We ran Stillinger-Weber (force field) on rhombohedral Cd$_{4}$SSe$_{2}$Te (#160) (remark: without LO-TO splitting) and found that its ω$_{max}$(Γ) is 352 1/cm.
We ran r²SCAN on tetragonal cadmium silicon phosphide (#122) (biaxially strained by -1% in the (100) plane) and found that its lowest zone-center optical phonon frequency (negative if imaginary) is 68.49 1/cm, its average ε$_{∞}$ is 9.595 and its n$_{avg}$ (long-wavelength limit, mean over directions) is 3.098. When unstrained CdSiP2 (I-42d) is measured, the refractive index is 3.414 (at 632.8 nm, in the basal plane, 300 K).
When cubic NiIrNb$_{6}$ (#200) is calculated with MACE-MPA-0 (machine-learned potential), the mean atomic volume is 16.9 Å³/atom.
We ran revTPSS on KCaScF6 (P-6) and found that its mean atomic volume is 12.4 Å³/atom.